First-principles data

With r²SCAN+rVV10, we obtain for CaSbAs (Cmcm) an ω$_p$ of 5.03 eV, a root-mean-square Fermi velocity of 8.92 ×10⁵ m/s, a bulk resistivity × electron mean free path of 19.9 ×10⁻¹⁶ Ω m², a minimum plasma energy ħω_p of 1.45 eV, a maximum plasma frequency of 6.08 eV and a ρλ product along the best axis of 13.7 ×10⁻¹⁶ Ω m².